DFT results

LAK on r2SCAN geometries gives an In atom (bonded to 4 O at 2.01 to 2.12 Å) in a-InGaZnO4 (low density, 4.75 g/cc) (pristine, quenched model 6) (remark: such values missed their lab check, which had only other elements; a learned potential made the glass; the sign means little, as η is near 1) a quadrupole coupling constant C_Q of ¹¹⁵In of 286 MHz.